Computed values

r2SCAN+U predicts that Ba2Mn2O5 in I4/mmm has a net spin moment of 0.00 μB per atom.

r2SCAN gives tetragonal Be1 Sc2 Si2 in P4/mbm a net spin moment of 0.00 μB per atom.

r2SCAN predicts that orthorhombic Eu3 Mg1 in Immm has a net spin moment of 5.93 μB per atom.

PBE predicts that zircon-type YPO$_4$ has a net spin moment of 0.00 μB per atom.

r2SCAN predicts that MnFe6NiN2 in Fm-3m has a net spin moment of 2.00 μB per atom.

r2SCANh gives tetragonal Al1 Na1 S2 in I-42d a net spin moment of 0.00 μB per atom.

r2SCAN+rVV10 predicts that trigonal Cu1 K2 Lu2 O5 in P-3m1 (remark: the magnetic order is undecided) has a net spin moment of 0.10 μB per atom.

r2SCAN gives RbAg5Se3 in P4/nbm a net spin moment of 0.00 μB per atom.

PBE gives L12 HoAl$_3$ (remark: 4f moments left out) a net spin moment of 0.00 μB per atom.

r2SCAN predicts that LiCrH2O in Imm2 has a net spin moment of 0.00 μB per atom.

r2SCAN+U predicts that LaFeO4 in I41/amd (remark: the magnetic order is undecided) has a net spin moment of 0.50 μB per atom.

r2SCAN predicts that Al2CrSe4 in I4/m (remark: the magnetic order is undecided) has a net spin moment of 0.57 μB per atom.